Computed values

Calculations on a free-standing (001) film of 6 cation layers cut from polar orthorhombic (Pca21) Hf0.5Zr0.5O2 (polar axis c, Hf and Zr in alternate planes, 1×2 cell, with 2 × (OH⁻ added on the positive face and H⁺ added on the negative face), doped with 2 Nd for Hf and 1 O vacancy per 53 Å² cell, dopants in the middle layers) with r2SCAN+rVV10 (remark: not checked against measurements; the doped film is only metastable) yield a mean effective coordination number of Nd of 6.05, a mean bond length of Nd of 2.344 Å, a mean Bader charge of Nd of 2.14 e, a shortest distance from Nd to Nd of 3.53 Å, a shortest distance from Nd to O vacancy of 1.82 Å and a mean change in the bond vectors far from the dopants of 0.15 Å.